Simulation summary

compound; symmetry; system; theory; DOS within ~0.4 eV of EF [states/eV per atom]
Y₈GeAs₃Te₃; R3̄m, rhombohedral; neutral point defect Cᵢ, cell size N_atoms = 30; r²SCAN+SOC; 0.311